Compound & Space group & Method & Result \\
\hline
SnNb$_{3}$S$_{6}$ & P6$_{3}$22, #182 & r2SCAN & unscreened plasma frequency 2.3 eV; rms Fermi velocity 0.38 ×10⁶ m/s; sum of the spin-up and spin-down DOS at the Fermi energy 0.29 per eV per atom; λ 0.38; transport EPC parameter 0.35; phonon energy at which the cumulative transport electron-phonon coupling reaches half its total 20 meV \\
Sc$_{8}$N$_{5}$ & R$\bar{3}$m, #166 & r2SCAN & unscreened plasma frequency 3.1 eV; rms Fermi velocity 0.33 ×10⁶ m/s; sum of the spin-up and spin-down DOS at the Fermi energy 0.49 per eV per atom; λ 0.32; transport EPC parameter 0.35; phonon energy at which the cumulative transport electron-phonon coupling reaches half its total 34 meV \\
Ti$_{2}$VSi$_{6}$ & C222, #21 & r2SCAN & unscreened plasma frequency 4.2 eV; rms Fermi velocity 0.54 ×10⁶ m/s; sum of the spin-up and spin-down DOS at the Fermi energy 0.31 per eV per atom; λ 0.25; transport EPC parameter 0.24; phonon energy at which the cumulative transport electron-phonon coupling reaches half its total 33 meV \\
Ru$_{2}$B$_{3}$ & P6$_{3}$/mmc, #194 & r2SCAN & unscreened plasma frequency 4.9 eV; rms Fermi velocity 0.68 ×10⁶ m/s; logarithmic moment ω$_{ln}$ of the Eliashberg function 36 meV; λ-weighted rms phonon frequency √⟨ω²⟩ 48 meV; Eliashberg function moment 2∫ω α²F(ω) dω 300 meV²; phonon energy at 50% of the integrated e-ph coupling strength λ 32 meV \\